Formula	Symmetry	System	Functional	Remark	Result
rutile SnO₂	-	complex formed by a Zn atom occupying a Sn lattice site and a Ta atom occupying a Sn lattice site (ZnSn–TaSn), charge +1, spin 1, about C1 symmetry, nucleus: Sn with 6 O at 2.03 to 2.07 Å, 4.7 Å from the atom with the most spin	r²SCAN on HSE06 geometries	-	N↑ − N↓ in the atom's Voronoi cell -0.001 electrons
4H-SiC	P6₃mc	Ir interstitial (Irᵢ), 4H polytype, charge +2, spin 1/2, about Cs symmetry, nucleus: C with 4 Si at 1.87 to 1.98 Å and 1 Ir at 2.36 Å, 2.36 Å from the atom with the most spin	r²SCAN on HSE06 geometries	this charge is never the stable one; sensitive to the k-mesh	N↑ − N↓ in the atom's Voronoi cell 0.113 electrons
cubic Y₂O₃	-	Cl atom occupying an O lattice site (ClO), charge 0, spin 1/2, about C1 symmetry, nucleus: Y with 6 O at 2.27 to 2.34 Å, 3.62 Å from the atom with the most spin	DD-PBE0 on HSE06 geometries	-	N↑ − N↓ in the atom's Voronoi cell 0.107 electrons
monoclinic ZrO₂	P2₁/c	complex formed by a Si atom occupying a Zr lattice site and a Cl atom occupying an O lattice site (SiZr–ClO), charge 0, spin 1/2, on the O site with 3 Zr at a mean 2.09 Å, about C1 symmetry, nucleus: Zr with 7 O at 2.07 to 2.27 Å, 3.18 Å from the atom with the most spin	DD-PBE0 on HSE06 geometries	this charge is never the stable one	N↑ − N↓ in the atom's Voronoi cell 0.180 electrons
Si	-	complex formed by a substitutional Se dopant and a substitutional B dopant (SeSi–BSi), charge 0, spin 1/2, about Cs symmetry, nucleus: Si with 4 Si at 2.36 Å, 5.85 Å from the atom with the most spin, mean of 4 alike	HSE06	probably depends on the cell's size	N↑ − N↓ in the atom's Voronoi cell 0.006 electrons; site-projected net spin of s character (PAW sphere) 0.002 electrons; p-orbital spin population in the atom's PAW sphere 0.001 electrons
monoclinic HfO₂	P2₁/c	complex formed by a Si atom occupying a Hf lattice site and a Ca atom occupying a Hf lattice site (SiHf–CaHf), charge -1, spin 1/2, about C1 symmetry, nucleus: Hf with 7 O at 1.99 to 2.27 Å, 2.24 Å from the atom with the most spin	DD-PBE0 on HSE06 geometries	this charge is never the stable one	N↑ − N↓ in the atom's Voronoi cell -0.014 electrons
beta-Si₃N₄	-	complex formed by a Ti atom occupying a Si lattice site and a P atom occupying a Si lattice site (TiSi–PSi), charge 0, spin 1/2, about C1 symmetry, nucleus: Si with 4 N at 1.68 to 1.74 Å, 3.13 Å from the atom with the most spin	r²SCAN on HSE06 geometries	-	N↑ − N↓ in the atom's Voronoi cell 0.003 electrons
Al1 N1	-	Hg atom occupying an Al lattice site (HgAl), charge 0, spin 1/2, about C3v symmetry, nucleus: Hg with 4 N at 2.16 to 2.27 Å, part of the defect, 2.27 Å from the atom with the most spin	DD-PBE0 on HSE06 geometries	-	N↑ − N↓ in the atom's Voronoi cell 0.098 electrons